Computed values

Crystal; Functional; Transition-state Ru–C bond length for the bond being broken [Å]; Imaginary frequency of the transition state (magnitude, rigid slab) [1/cm]; net charge on the adsorbate at the saddle point (Bader partitioning) [e]; ΔE_ZPE‡ for the forward reaction [eV]
fragmentation of Ru(CH₃CH(CH₂)CH₃)Cl(CO)₃ into RuCl(CO)₃ and CH₃CH(CH₂)CH₃ (all adsorbed) on the aluminum-terminated (100) facet of RuAl; rev-vdW-DF2; 2.52; 387; -1.92; -0.06